Simulation summary

Calculations on a Mo substitutional on Si in wurtz-stannite Cu2MgSiS4 (substituted fraction x = 1/4) with DFT (r2SCAN) yield a substitution energy of 1.3 eV. With DFT (r2SCAN), we obtain for the (010) surface of Sr2Au3Ag in Cm (9.4 Å film) a mean distance to the nearest neighbour of 2.918 Å, a distance between the film's outermost nuclei of 7.392 Å and a shortest distance between two atoms of 2.735 Å. Calculations on a (100) film of SrPd4Si4 (about 8 Å thick (on the ordered crystal's own axes)) with hybrid DFT (HSE06) yield a work function of 4.2 eV. With PET-OMat-S (machine-learned potential), we obtain for Pt2Pd3Co4Fe in Pmmm, No. 47 a transverse speed of sound in a polycrystal of 2.620 km/s and an elastic Debye temperature of 363.9 K. Calculations on a S substitutional on Se (6-fold site) in Bi3Se4 in R-3m, No. 166 (substituted fraction x = 1/16) with rVV10 yield a density of states within about 0.4 eV of the Fermi level of 0.403 states/eV per atom. With DFT (r2SCAN), we obtain for a neutral O monovacancy (site 1 of 3) in BaO6Br2 in C2/c, No. 15 (36-atom supercell) a mean outward shift of the defect site's first shell of neighbours of 0.027 Å and a largest shift of a host atom of 0.373 Å. Calculations on a Fe substitutional on Si (site 4 of 4) in silicon(IV) oxide (SiO2) in P1, No. 1 (substituted fraction x = 1/8) with DSH yield a computed gap between filled and empty levels of 4.959 eV, a net spin moment of the cell of 4 μB and a largest spin moment on one atom of 3.982 μB. With SCAN, we obtain for Li9Cs6S2Br13 in P1, No. 1 (well-separated dopants) a net spin moment of the cell of 2 μB and a largest spin moment on one atom of 0.409 μB. With rev-vdW-DF2, we obtain for a neutral Ca-on-Rh antisite defect (site 4 of 4) in InRh8Ca3 in Cm, No. 8 (36-atom supercell) a density of states within about 0.4 eV of the Fermi level of 0.970 states/eV per atom. With DFT (r2SCAN), we obtain for a neutral Li interstitial in Cd2BiAsO6 in Cmc21 (40-atom cell, from the pure elements) a formation energy of -0.4 eV. Calculations on a neutral Nb monovacancy (site 1 of 2) in MoNb3N4 in P-6m2, No. 187 (32-atom supercell) with DFT (PBEsol) yield a density of states within about 0.4 eV of the Fermi level of 0.393 states/eV per atom. With HSEsol, we obtain for a (10-10) slab of GaTi2C MAX phase (film 13.2 angstroms in thickness) (remark: doubtful: it includes the strain energy of another functional's geometry) a surface energy of 3.1 J/m². With rev-vdW-DF2, we obtain for a sheet of NbMo2SSe5 a density of states within about 0.4 eV of the Fermi level of 0.388 states/eV per atom. Calculations on a Bi substitutional on Ti (site 2 of 2) in Ti3NTe in Cmcm, No. 63 (substituted fraction x = 1/18) with MS0 (remark: doubtful: it includes the strain energy of another functional's geometry) yield a substitution energy of 3.9 eV. Calculations on a Sb substitutional on Te (site 1 of 7) in W4STe7 in P3m1, No. 156 (substituted fraction x = 1/28) with DFT (LDA) (remark: doubtful: it includes the strain energy of another functional's geometry) yield a substitution energy of 1.1 eV. With DFT (PBEsol), we obtain for a neutral Pt-on-Nb antisite in NbRu2Pt in P4/mmm (32-atom cell) a density of states within about 0.4 eV of the Fermi level of 0.865 states/eV per atom.